compound & symmetry & system & functional & remark & highest phonon wavenumber at q = 0 (without LO–TO splitting) [cm^-1] & lab value \\
\hline
Li4 N2 Sr1 & No. 141 & - & PBEsol & without LO-TO splitting & 735 & - \\
B2 Nb4 Se1 Sn1 & No. 187 & on the lattice of Nb4B2SnS & MACE-MPA-0 (machine-learned potential) & without LO-TO splitting & 471 & - \\
Ag1 Br5 Pb2 & No. 15 & at 1 GPa & PBEsol & without LO-TO splitting & 144 & - \\
Bi1 F1 Te1 & No. 156 & +1.6% uniaxial strain along [11-20] & rVV10 & without LO-TO splitting & 165 & - \\
Br2 Ca1 Zn1 & No. 166 & - & r²SCAN & without LO-TO splitting & 233 & - \\
Ca1 Cu2 Sn2 & No. 12 & - & PBEsol & without LO-TO splitting & 222 & - \\
ordered Ga0.5Al0.5P0.5Sb0.5 & No. 115 & - & PBEsol & without LO-TO splitting & 395 & - \\
Bi1 O2 Y2 & No. 139 & +4.5% uniaxial strain along [100] & PET-OMat-S (machine-learned potential) & without LO-TO splitting & 511 & - \\
ZrAuCd2 & P4/mmm & on the lattice of ZrAuIn2 & HSE06 & without LO-TO splitting & 192 & - \\
wurtzite beryllium oxide & No. 186 & at 4 GPa & r²SCAN & without LO-TO splitting & 902 & BeO (bromellite, P63mc) at ambient pressure: highest zone-centre phonon = 1097 cm⁻¹ (Raman) \\
Cu1 Ti2 W1 & No. 123 & - & PET-OMAD-S (machine-learned potential) & without LO-TO splitting & 286 & - \\
C3 Si2 Zr1 & No. 44 & - & HSE06 & without LO-TO splitting & 812 & - \\
In3 O6 Sc1 & No. 148 & - & MACE-MPA-0 (machine-learned potential) & without LO-TO splitting & 613 & - \\
AgInAu2Sn2 & R3m & - & PBEsol & without LO-TO splitting & 149 & - \\
Pt5 W1 & No. 189 & at 6 GPa & HSE06 & without LO-TO splitting & 198 & - \\
Cu1 H2 K1 & No. 12 & - & r²SCAN & without LO-TO splitting & 1390 & - \\
RbTaF6 & Fm-3m & - & r2SCAN+D3(BJ)-ATM & without LO-TO splitting & 695 & - \\
monoclinic hafnium molybdate & No. 15 & +1% biaxial strain in the (001) plane & r²SCAN & without LO-TO splitting & 1026 & - \\
WAs2 (tungsten diarsenide) & No. 12 & +3% uniaxial strain along [010] & HSE06 & without LO-TO splitting & 312 & - \\
Zn2ScGa3O8 & R-3m & on the lattice of Zn2AlGa3O8 & r²SCAN & without LO-TO splitting & 744 & - \\
CoNiCuAl2 & P3m1 & +3% shear strain between [0001] and [1-100] & PET-OMat-S (machine-learned potential) & without LO-TO splitting & 396 & - \\
MgRh3B & P63/mmc & - & PET-OMAD-S (machine-learned potential) & without LO-TO splitting & 662 & - \\
Au1 Sb1 Sr2 & No. 38 & - & r²SCAN & without LO-TO splitting & 136 & - \\
H1 I1 O1 Sr1 & No. 186 & -1% biaxial strain in the (0001) plane & r²SCAN & without LO-TO splitting & 3716 & - \\